PBEsol ΔSCF on HSE06 geometries predicts that a Hf atom (bonded to 6 O at 2.05 to 2.39 Å; 2.0 Å from the defect's centre; 6.3 Å into the monoclinic HfO2 from the other interface) at an O vacancy (charge 0; 5.9 Å into the monoclinic HfO2 from the interface) in a stack of monoclinic-phase (001) HfO$_{2}$ on top of a-SiO$_{2}$ (remark: atoms' shifts narrowly missed their lab check; one small model of the interface; the frozen core made Hf's shifts 21% too large in test molecules) has a Hf 4f core-level shift relative to the mean binding energy inside the defect-free monoclinic HfO$_{2}$ of -0.37 eV, an initial-state part of the Hf 4f XPS chemical shift, measured from the mean line position within the monoclinic HfO$_{2}$ with the defect absent of 0.01 eV and a Hf 4f ΔBE, final-state part (ref. mean line inside defect-free m-HfO$_{2}$) of -0.38 eV.